First-principles data

Compound & Symmetry & System & Functional & Remark & Residual resistivity [μΩ cm] & Residual resistivity per defect concentration [μΩ cm per % of sites] \\
\hline
CoAl & Pm-3m & randomly placed interstitial O atoms, 2.8 per 100 lattice sites, begun with parallel moments, atoms at rest, averaged over directions, two spin channels in parallel & LDA + Kubo-Greenwood on PBEsol geometries & not checked against measurements; spin mixing could raise it; the interstitials may not be on their most stable site; another site could change it twofold or more & 95.1 & 34 \\
Al3Ti & I4/mmm & randomly placed interstitial N atoms, D022 structure, 6.2 per 100 lattice sites, atoms at rest, averaged over directions & LDA + Kubo-Greenwood on PBEsol geometries & not checked against measurements & 111 & 18 \\
Cu & Fm-3m & Mo randomly substituted for Cu, 12.0 defects per 100 lattice sites, initialized ferromagnetically, no phonons, orientationally averaged, Mott two-current model without spin mixing & r²SCAN + Kubo-Greenwood on PBEsol geometries & spin mixing could raise it; this functional tends to overestimate metals' moments; relaxed without spin & 137 & 11 \\
Al & Fm-3m & Re randomly substituted for Al, mean over directions with stationary atoms, 12.0 defects for every 100 sites of the host lattice & LDA + Kubo-Greenwood on PBEsol geometries & - & 92.2 & 7.7 \\